First-principles data

formula & space group & system & theory & remark & result \\
\hline
Bi₂KLiO₆ & R3m, no. 160 & - & HSE06 hybrid DFT & - & calculated band gap 0.00 eV \\
Sr2PbTiO6 & P4mm & - & GLLB-SC & - & hole mass (harmonic mean over directions) 1.905 m_e \\
NaCuSe & P4/nmm & +2.4% uniaxial strain along [110] & DFT (PBEsol) & doubtful & mean transverse strain -0.905 % \\
Ga₃InTe₄ & P3m1, no. 156 & +1.5% uniaxial strain parallel to [1-100] & PBE+D3 & - & volume 32.4 Å³ per atom \\